{"formula": "amorphous HfO2 with 6.7 OH per 100 Å² of surface", "case": "reaction [C2H3O2]* + Hf(NO3)4 → NO3* + [C2H3O2]Hf(NO3)3* at a full inhibitor layer of acetic acid (bound by AcOH + OH* → C2H3O2* + H2O; 6.7 per nm²), less one molecule per cell,, 1.19 nm² surface unit cell", "xc": "rev-vdW-DF2//r2SCAN+rVV10", "remark": "not checked against measurements; one patch of a glass that a learned potential made", "reaction energy (from the separated reactants to the adsorbed products) [eV]": -0.25}